r2SCAN predicts that Mg3S5Te3Zn5 [P3m1] has a lattice constant a of 4.083 Å, a lattice constant c of 26.77 Å, a density of 4.052 g/cm³ and a mean distance to the nearest neighbour of 2.455 Å.